Computed values

Formula & Case & Theory & Remark & Result \\
\hline
reaction Ru(C2H5)Cp(CO)2* → Ru(cyclo[CCHCHCHCH])(C2H5)(CO)2* + H* on Ru(10-15) precovered with 4.1 C2H5 per nm² & A = 1.69 nm² & harmonic transition-state theory on optB88-vdW//rev-vdW-DF2 & the same calculation in rev-vdW-DF2 missed its lab check on clean surfaces' barriers; the barrier may be far too high, as the path may not begin at the reactant's lowest pose; may be too fast, as any rise to the separated fragments isn't counted & log10 of the forward rate constant in s⁻¹ at 200 °C 5.8; log10 of the forward rate constant in s⁻¹ at 300 °C 7.0; log10 of the forward rate constant in s⁻¹ at 400 °C 7.9 \\
surface step Ir(CH$_2$CHCHCH$_2$)* + O* → Ir(CH$_2$CHCHCH)* + OH* on the (100) face of iridium & - & harmonic transition-state theory on rev-vdW-DF2 & this method missed its lab check on barriers & base-10 logarithm of the per-site forward rate constant in s⁻¹ at 200 °C and unit coverages 3.4; base-10 logarithm of the per-site forward rate constant in s⁻¹ at 300 °C and unit coverages 5.0; base-10 logarithm of the per-site forward rate constant in s⁻¹ at 400 °C and unit coverages 6.2; 300 °C reverse rate constant per site at unit coverages, log10(k/s⁻¹) 3.7 \\